{"compound": "TaNbCP", "space_group": "P-6m2, No. 187", "method": "LAK", "remark": "doubtful: it includes the strain energy of another functional's geometry", "energy of mixing from TaNbC2 and TaNbP2 in the P-6m2 structure [meV/atom]": 341.1}
{"compound": "SnSiO4(010)", "space_group": "Cmmm, No. 65", "system": "film thickness 9.6 Å", "method": "PBE", "remark": "doubtful: it includes the strain energy of another functional's geometry", "surface energy [J/m²]": 1.18}
{"compound": "Ca4PAsI2", "space_group": "C2/m, No. 12", "method": "LDA", "remark": "doubtful", "mean electron mass [electron masses]": 0.48}
{"compound": "InGaSe2", "space_group": "P3m1", "method": "PBE+D3(BJ)", "calculated band gap [eV]": 0.36}